Simulation summary

RPBE-D3(0) on r2SCAN+rVV10 geometries gives a single CH₄ molecule on a suspended graphene membrane with a nanopore left by one missing six-membered ring and 6 nitrogen atoms replacing the rim carbons (remark: r2SCAN+rVV10 missed its lab check on the few such cases measured; the molecule can also react with the sheet) a ΔE_ads in the physisorption well (negative when bound) of -0.171 eV.
HSE06 on r2SCAN geometries predicts that silicon (space group Fd-3m) substitutionally doped with antimony to 7.7×10²⁰ atoms/cm³ (1.56 atomic percent) (periodic dopants in charge state q = 0, undoped lattice parameters from r2SCAN, w/o SOC) (remark: this method missed its lab check) has an optical effective mass for the same electron doping modeled by a rigid Fermi-level shift in the undoped host of 0.353 m_0 and an unscreened ħω_p (undoped host, rigid bands, same electron concentration) of 1.74 eV.